Calculated properties

We ran r2SCAN+rVV10 on rutile TiO2–GeO2 with (100) superlattice ordering (alternating layers 3 and 3 cation planes thick, mechanically free) (remark: not checked against measurements) and found that its energy relative to 0.5 rutile TiO2 + 0.5 rutile GeO2 is 13.6 meV per formula unit.